DFT results

[DFT (r2SCAN)] LaPd5Sn (P4/mmm, #123): formation energy = -0.65 eV per atom
[DFT (r2SCAN)] Sc3NiZn8 (R3m, #160): formation energy = -0.31 eV per atom
[r2SCAN+U+rVV10] K2NaCuCl5 (Cmc21): formation energy = -1.69 eV per atom
[r2SCAN+U] K2Cu3(SeO3)4 (P-1, #2): formation energy = -1.13 eV per atom
[DFT (r2SCAN)] V4Mn3Fe (Pmmm): formation energy = -0.19 eV per atom
[DFT (r2SCAN)] MnAg2Au9 (P4/mmm, #123): formation energy = -0.11 eV per atom
[DFT (r2SCAN)] Nb3Mn8Rh (P3m1): formation energy = -0.07 eV per atom
[r2SCAN+U] Rb2Cu3CoF12 (P-1, #2): formation energy = -2.19 eV per atom
[r2SCAN+rVV10] Y6IrBr10 (P-1, #2): formation energy = -1.87 eV per atom
[DFT (r2SCAN)] MnFe2Zn6 (C2/m, #12): formation energy = 0.00 eV per atom
[DFT (r2SCAN)] NaTlCaF6 (P4_2nm, #102): formation energy = -2.96 eV per atom
[r2SCAN+rVV10] C5H6N6 (P2/c): formation energy = 0.05 eV per atom
[DFT (r2SCAN)] Y4IrCu3 (Pmm2, #25): formation energy = -0.43 eV per atom
[DFT (r2SCAN)] Cu3MnTe2S2 (Cmm2, #35): formation energy = -0.32 eV per atom
[DFT (r2SCAN)] NaLi2Np3Se6 (C2/m, #12): formation energy = -1.76 eV per atom
[DFT (r2SCAN)] Mg13Ga3 (Amm2, #38): formation energy = -0.03 eV per atom
[DFT (r2SCAN)] Ba2CuAuO4 (P4/mmm, #123): formation energy = -1.75 eV per atom
[DFT (r2SCAN)] Y3CoGa5 (P-62m): formation energy = -0.66 eV per atom
[r2SCAN+rVV10] KSc5Se8 (C2/m, #12): formation energy = -1.95 eV per atom
[DFT (r2SCAN)] Y2ScSi2 (Immm, #71): formation energy = -0.78 eV per atom
[DFT (r2SCAN)] In2NpSbO8 (Cmmm, #65): formation energy = -2.18 eV per atom
[DFT (r2SCAN)] Pd6Ag2Au (Fmmm, #69): formation energy = -0.05 eV per atom
[r2SCAN+rVV10] CeAgBiS4 (Imma, #74): formation energy = -1.02 eV per atom
[r2SCAN+rVV10] K2AgU3S8 (Cm, #8): formation energy = -1.50 eV per atom
[r2SCAN+U+rVV10] KTi2Br8 (P-1): formation energy = -1.37 eV per atom
[r2SCAN+rVV10] TeS (P1, #1): formation energy = 0.04 eV per atom
[DFT (r2SCAN)] Cr4AlSi (P4/mmm, #123): formation energy = -0.10 eV per atom
[DFT (r2SCAN)] BaSrZnGa (F-43m, #216): formation energy = -0.27 eV per atom
[DFT (r2SCAN)] Sc3TiSb4 (Cmmm, #65): formation energy = -0.93 eV per atom
[DFT (r2SCAN)] Ba2Zn3Ga4Al (P-4m2, #115): formation energy = -0.40 eV per atom
[DFT (r2SCAN)] Mg2AgAu9 (P4/mmm): formation energy = -0.28 eV per atom
[DFT (r2SCAN)] Pd2AuIn (Fm-3m): formation energy = -0.44 eV per atom